1. bare amorphous HfO2, bis(cyclopentadienyl)ruthenium adsorbed, 1.19 nm² cell: transition-state theory on r2SCAN+rVV10 (remark: one patch of a glass that a learned potential made) Arrhenius activation energy of molecular desorption (250 °C) 1.10 eV, log10 of the prefactor of molecular desorption in s⁻¹ (250 °C) 16.7, log10 of the rate constant of molecular desorption in s⁻¹ (150 °C) 3.6, log10 of the rate constant of molecular desorption in s⁻¹ (250 °C) 6.1, log10 of the rate constant of molecular desorption in s⁻¹ (350 °C) 7.8, log10 of the rate constant of molecular desorption in s⁻¹ (450 °C) 9.0
2. (101)-oriented α-cristobalite SiO2 capped with 4.9 Cl atoms per nm² of surface, bis(ethylbenzene)molybdenum adsorbed, 1.63 nm² surface unit cell: transition-state theory on HSE06-D3(BJ)//r2SCAN+rVV10 (remark: not checked against measurements) Arrhenius activation energy of molecular desorption (250 °C) 0.63 eV, log10 of the rate constant of molecular desorption in s⁻¹ (150 °C) 10.5, log10 of the rate constant of molecular desorption in s⁻¹ (250 °C) 12.0, log10 of the rate constant of molecular desorption in s⁻¹ (350 °C) 12.9
3. clean (110) surface of tungsten, bis(acetylacetonato)dioxomolybdenum adsorbed on a full inhibitor layer of aniline (bound by aniline → C6H6N* + ½ H2; 2.7 per nm²), less one molecule per cell,, 1.48 nm² surface unit cell: transition-state theory on rev-vdW-DF2//r2SCAN+rVV10 (remark: not checked against measurements; with estimated vibrations) Arrhenius activation energy of molecular desorption (250 °C) 4.47 eV, log10 of the rate constant of molecular desorption in s⁻¹ (150 °C) -30.4, log10 of the rate constant of molecular desorption in s⁻¹ (250 °C) -20.2, log10 of the rate constant of molecular desorption in s⁻¹ (350 °C) -13.3
4. clean TiN(100), MoO2Cl2 adsorbed on a full inhibitor layer of 1,3-diisopropylimidazol-2-ylidene (bound by IiPr → C9H15N2* + ½ H2; 1.7 per nm²), 1.78 nm² surface unit cell: transition-state theory on rev-vdW-DF2//r2SCAN+rVV10 (remark: not checked against measurements; its electronic state is in doubt; with estimated vibrations) Arrhenius activation energy of molecular desorption (400 °C) 3.26 eV, log10 of the rate constant of molecular desorption in s⁻¹ (250 °C) -12.3, log10 of the rate constant of molecular desorption in s⁻¹ (400 °C) -5.3, log10 of the rate constant of molecular desorption in s⁻¹ (550 °C) -0.9
5. clean (0001) surface of ruthenium, bis(cyclopentadienyl)dimethylhafnium adsorbed on a full inhibitor layer of acetylacetone (enol) (bound by Hacac → C5H7O2* + ½ H2; 2.5 per nm²), 1.57 nm² surface unit cell: transition-state theory on optB88-vdW//r2SCAN+rVV10 (remark: not checked against measurements; with estimated vibrations) Arrhenius activation energy of molecular desorption (250 °C) 0.99 eV, log10 of the rate constant of molecular desorption in s⁻¹ (150 °C) 6.0, log10 of the rate constant of molecular desorption in s⁻¹ (250 °C) 8.3, log10 of the rate constant of molecular desorption in s⁻¹ (350 °C) 9.8